At the r2SCAN meta-GGA level, half-Heusler HfRhSb [F-43m] (at 300 K) shows a median free path (heat carriers) of 47 nm, a median speed (heat carriers) of 2.4 km/s and a median lifetime (heat carriers) of 20 ps. At the r2SCAN meta-GGA level, Zn3Ga2Se6 [R3, no. 146] (at 600 kelvin) shows a median free path (heat carriers) of 64 nm, a median speed (heat carriers) of 2.1 km/s and a median lifetime (heat carriers) of 26 ps. At the r2SCAN meta-GGA level, Ti3Si [P42/n] (at 300 K) shows a median free path (heat carriers) of 68 nm, a median speed (heat carriers) of 3.6 km/s and a median lifetime (heat carriers) of 17 ps. According to r2SCAN meta-GGA, Sr3Ga2O6 [I4/mmm, no. 139] (at 600 kelvin) has a median free path (heat carriers) of 7.0 nm, a median speed (heat carriers) of 3.3 km/s and a median lifetime (heat carriers) of 2.2 ps. According to r2SCAN meta-GGA, GaTiSbO6 [P42nm] (at 300 K) has a median free path (heat carriers) of 50 nm, a median speed (heat carriers) of 4.1 km/s and a median lifetime (heat carriers) of 12 ps. At the r2SCAN meta-GGA level, neodymium oxyhydride [P4/nmm, no. 129] (at 300 kelvin) shows a median free path (heat carriers) of 130 nm, a median speed (heat carriers) of 2.9 km/s and a median lifetime (heat carriers) of 34 ps. At the r2SCAN meta-GGA level, strontium metaniobate [C2/m, no. 12] (at 600 kelvin) shows a median free path (heat carriers) of 8.9 nm, a median speed (heat carriers) of 2.9 km/s and a median lifetime (heat carriers) of 3.2 ps. At the r2SCAN+rVV10 level, ZnGaAlTe4 [I-4] (at 600 K) shows a median free path (heat carriers) of 48 nm, a median speed (heat carriers) of 1.9 km/s and a median lifetime (heat carriers) of 24 ps. According to r2SCAN+U, Na2NiO2 [Cmc21] (at 600 K) has a median free path (heat carriers) of 5.9 nm, a median speed (heat carriers) of 3.8 km/s and a median lifetime (heat carriers) of 1.3 ps. At the r2SCAN meta-GGA level, FrY3F10 [Fm-3m, no. 225] (at 600 kelvin) shows a median free path (heat carriers) of 11 nm, a median speed (heat carriers) of 2.1 km/s and a median lifetime (heat carriers) of 6.3 ps. According to r2SCAN+U, Fe4O3F5 [Cmcm, no. 63] (at 600 kelvin) has a median free path (heat carriers) of 7.8 nm, a median speed (heat carriers) of 3.2 km/s and a median lifetime (heat carriers) of 1.9 ps. According to r2SCAN+rVV10, SrCa2BiN [P4/mmm] (at 600 K) has a median free path (heat carriers) of 3.5 nm, a median speed (heat carriers) of 2.3 km/s and a median lifetime (heat carriers) of 2.7 ps. According to r2SCAN+rVV10, SrSnOTe [Pnma] (at 600 K) has a median free path (heat carriers) of 6.1 nm, a median speed (heat carriers) of 1.9 km/s and a median lifetime (heat carriers) of 3.2 ps. According to r2SCAN meta-GGA, Sr2ZnS3 [Pnma, no. 62] (at 600 kelvin) has a median free path (heat carriers) of 9.7 nm, a median speed (heat carriers) of 2.4 km/s and a median lifetime (heat carriers) of 3.5 ps. According to r2SCAN meta-GGA, Dy3NiAlS7 [P63, no. 173] (at 600 kelvin) has a median free path (heat carriers) of 17 nm, a median speed (heat carriers) of 2.3 km/s and a median lifetime (heat carriers) of 7.1 ps. At the r2SCAN meta-GGA level, Hf3Ni4Sb2As2 [I-42m, no. 121] (at 300 kelvin) shows a median free path (heat carriers) of 64 nm, a median speed (heat carriers) of 2.5 km/s and a median lifetime (heat carriers) of 20 ps. At the r2SCAN meta-GGA level, Sr2GdRuO6 [P21/c, no. 14] (at 300 kelvin) shows a median free path (heat carriers) of 26 nm, a median speed (heat carriers) of 2.8 km/s and a median lifetime (heat carriers) of 8.7 ps. According to r2SCAN+U, Fe(SeO4)F [P-1, no. 2] (at 300 kelvin) has a median free path (heat carriers) of 20 nm, a median speed (heat carriers) of 2.7 km/s and a median lifetime (heat carriers) of 6.7 ps. At the r2SCAN+rVV10 level, zinc-blende cadmium telluride [F-43m, no. 216] (at 300 kelvin) shows a median free path (heat carriers) of 160 nm, a median speed (heat carriers) of 1.7 km/s and a median lifetime (heat carriers) of 90 ps. At the r2SCAN meta-GGA level, HP3-silicon disulfide (at 300 kelvin) shows a median free path (heat carriers) of 47 nm, a median speed (heat carriers) of 2.9 km/s and a median lifetime (heat carriers) of 15 ps. According to r2SCAN+rVV10, iron indium sulfide [I-42m, no. 121] (at 300 kelvin) has a median free path (heat carriers) of 91 nm, a median speed (heat carriers) of 2.2 km/s and a median lifetime (heat carriers) of 37 ps. At the r2SCAN meta-GGA level, MnGa2SeS3 [P1, no. 1] (at 300 kelvin) shows a median free path (heat carriers) of 110 nm, a median speed (heat carriers) of 2.5 km/s and a median lifetime (heat carriers) of 44 ps. According to r2SCAN+rVV10, TlTmTe2 [R-3m] (at 300 K) has a median free path (heat carriers) of 15 nm, a median speed (heat carriers) of 1.4 km/s and a median lifetime (heat carriers) of 10 ps. At the r2SCAN meta-GGA level, YAB (YAB) [R32, no. 155] (at 300 kelvin) shows a median free path (heat carriers) of 19 nm, a median speed (heat carriers) of 3.6 km/s and a median lifetime (heat carriers) of 5.4 ps. At the r2SCAN meta-GGA level, M'-lutetium tantalate (at 600 kelvin) shows a median free path (heat carriers) of 4.3 nm, a median speed (heat carriers) of 2.5 km/s and a median lifetime (heat carriers) of 2.1 ps. At the r2SCAN+U level, BaDyFe4O7 [P1, no. 1] (at 300 kelvin) shows a median free path (heat carriers) of 8.4 nm, a median speed (heat carriers) of 2.2 km/s and a median lifetime (heat carriers) of 3.5 ps. At the r2SCAN+U level, CoMn(PO4)2 [P21/m, no. 11] (at 300 kelvin) shows a median free path (heat carriers) of 34 nm, a median speed (heat carriers) of 3.4 km/s and a median lifetime (heat carriers) of 9.5 ps. At the r2SCAN meta-GGA level, Ca3InN3 [Cmcm] (at 300 K) shows a median free path (heat carriers) of 50 nm, a median speed (heat carriers) of 3.3 km/s and a median lifetime (heat carriers) of 12 ps. According to r2SCAN meta-GGA, manganese distannide [I4/mcm, no. 140] (at 300 kelvin) has a median free path (heat carriers) of 29 nm, a median speed (heat carriers) of 1.9 km/s and a median lifetime (heat carriers) of 11 ps. At the r2SCAN+U level, VSiF6 [R-3, no. 148] (at 300 kelvin) shows a median free path (heat carriers) of 36 nm, a median speed (heat carriers) of 3.4 km/s and a median lifetime (heat carriers) of 9.2 ps. According to r2SCAN meta-GGA, NbPd2 [Immm, no. 71] (at 300 kelvin) has a median free path (heat carriers) of 15 nm, a median speed (heat carriers) of 2.1 km/s and a median lifetime (heat carriers) of 8.1 ps. At the r2SCAN+U level, cerium phosphate [P6222, no. 180] (at 300 kelvin) shows a median free path (heat carriers) of 29 nm, a median speed (heat carriers) of 2.9 km/s and a median lifetime (heat carriers) of 8.4 ps.